Computed values

[HISS] m-hafnium oxide, H interstitial neighboring a N-for-O substitution, O sublattice position coordinated by 3 Hf atoms, mean separation 2.08 Å, total spin magnetization 0 μB (charge state +2), 1 μB (charge state +1) (remark: a lower electronic state was found; one charge is never the lowest (negative U); the carrier changes its orbital on the way; one vibration describes it poorly; from an extrapolated curve; such barriers missed their lab check, and real ones can be far lower): classical capture barrier from the configuration-coordinate curves (electron capture at charge +2) = 0.01 eV
[HISS] IGZO (P2/m, monoclinic), S-for-O substitution, cation-ordered structure, O site coordinated by 1 Ga + 3 In, average distance 2.15 Å, total magnetic moment 0 μB for q = +6 and 1 μB for q = +5, metastable configuration for q = +6 (remark: it has rearranged away from the named sites; the same atoms are lower as another defect; one charge is never the lowest (negative U); an unsure charge correction; the carrier changes its orbital on the way; from an extrapolated curve; such barriers missed their lab check, and real ones can be far lower): classical capture barrier from the configuration-coordinate curves (electron capture at charge +6) = 0.00 eV, Marcus capture barrier (electron capture at charge +6) = 0.01 eV, Marcus capture barrier (hole capture at charge +5) = 0.00 eV
[HSE06] monoclinic ZrO2 (P21/c), Os on Zr's site, net spin 1 μB at charge -3 and 0 μB at charge -4, in a metastable form at charge -4 (remark: one charge is never the lowest (negative U); it has rearranged away from the named sites; such barriers missed their lab check, and real ones can be far lower): classical capture barrier from the configuration-coordinate curves (electron capture at charge -3) = 0.13 eV, Marcus capture barrier (electron capture at charge -3) = 0.13 eV
[r²SCAN] α-alumina (R3̄c, rhombohedral), Ru interstitial, total spin moment of 2 μB in the +4 charge state and 1 μB in the +3 charge state (remark: the same atoms are lower as another defect; it has rearranged away from the named sites; an unsure charge correction; such barriers missed their lab check, and real ones can be far lower): classical capture barrier from the configuration-coordinate curves (hole capture at charge +3) = 0.07 eV, Marcus capture barrier (hole capture at charge +3) = 0.07 eV
[HSE06] diamond cubic silicon, Ta interstitial, total spin moment of 3 μB in the +2 charge state and 2 μB in the +1 charge state (remark: the spin is unsure; from an extrapolated curve; such barriers missed their lab check, and real ones can be far lower): classical capture barrier from the configuration-coordinate curves (electron capture at charge +2) = 1.55 eV
[DD-r²SCAN] quartz (silica) (P3₂21, trigonal), Zn-for-Si substitution, total spin moment of 2 μB in the +2 charge state and 1 μB in the +1 charge state (remark: it has rearranged away from the named sites; the same atoms are lower as another defect; the spin is unsure; such barriers missed their lab check, and real ones can be far lower): classical capture barrier from the configuration-coordinate curves (hole capture at charge +1) = 0.04 eV, Marcus capture barrier (hole capture at charge +1) = 0.01 eV
[r²SCAN] beta-gallium oxide, C interstitial, spin state with total moment 1 μB for defect charge +1 and 0 μB for defect charge 0, metastable form of the defect at charge +1 (remark: one charge is never the lowest (negative U); the host also self-traps holes; from an extrapolated curve; such barriers missed their lab check, and real ones can be far lower): classical capture barrier from the configuration-coordinate curves (hole capture at charge 0) = 0.27 eV
[r²SCAN] wurtzite GaN (P63mc), interstitial O, net spin 1 μB at charge -1 and 0 μB at charge -2, in a metastable form at charge -2 (remark: one charge is never the lowest (negative U); such barriers missed their lab check, and real ones can be far lower): classical capture barrier from the configuration-coordinate curves (electron capture at charge -1) = 0.17 eV, Marcus capture barrier (electron capture at charge -1) = 0.15 eV, Marcus capture barrier (hole capture at charge -2) = 0.18 eV
[r²SCAN] 4H-silicon carbide, Pt-for-Si substitution, Si_h site, net magnetic moment 1 μB when the charge is +1 and 2 μB when it is 0 (remark: the spin is unsure; from an extrapolated curve; such barriers missed their lab check, and real ones can be far lower): classical capture barrier from the configuration-coordinate curves (electron capture at charge +1) = 2.13 eV, classical capture barrier from the configuration-coordinate curves (hole capture at charge 0) = 0.39 eV
[HSE06] β-Si3N4 (P63/m), vacancy of N next to a vacancy of Si, on the N site with 3 Si neighbours at a mean 1.73 Å, net spin 3 μB at charge +2 and 2 μB at charge +1 (remark: the same atoms are lower as another defect; the spin is unsure; a real capture probably passes through an excited state; such barriers missed their lab check, and real ones can be far lower): classical capture barrier from the configuration-coordinate curves (hole capture at charge +1) = 0.05 eV, Marcus capture barrier (hole capture at charge +1) = 0.04 eV
[DD-r²SCAN] zircon-type hafnium silicate, O vacancy, total spin moment of 1 μB in the -1 charge state and 0 μB in the -2 charge state (remark: one charge is never the lowest (negative U); the spin is unsure; a lower electronic state was found; such barriers missed their lab check, and real ones can be far lower): classical capture barrier from the configuration-coordinate curves (electron capture at charge -1) = 0.03 eV, Marcus capture barrier (electron capture at charge -1) = 0.03 eV
[r²SCAN] 2H-aluminum nitride, N vacancy, total spin moment of 0 μB in the +1 charge state and 1 μB in the 0 charge state (remark: from an extrapolated curve; such barriers missed their lab check, and real ones can be far lower): classical capture barrier from the configuration-coordinate curves (electron capture at charge +1) = 0.05 eV
[DD-r²SCAN] zinc-blende SiGe (F-43m), interstitial Ge, an ordered alloy, net spin 0 μB at charge +2 and 1 μB at charge +1 (remark: one charge is never the lowest (negative U); from an extrapolated curve; such barriers missed their lab check, and real ones can be far lower): classical capture barrier from the configuration-coordinate curves (electron capture at charge +2) = 0.35 eV
[r²SCAN] C (Fd-3m), As on C's site, net spin 0 μB at charge +1 and 1 μB at charge 0 (remark: the carrier changes its orbital on the way; depends on the cell's size; from an extrapolated curve; such barriers missed their lab check, and real ones can be far lower): classical capture barrier from the configuration-coordinate curves (electron capture at charge +1) = 0.00 eV